Computed values

CdHgC4N4SeS3 (No. 1) was studied in r²SCAN+D3(BJ)-ATM (remark: doubtful: it includes the strain energy of another functional's geometry), where its energy of mixing from CdHgC4N4Se4 and CdHgC4N4S4 in the I-4 structure equals 0.296 meV/atom.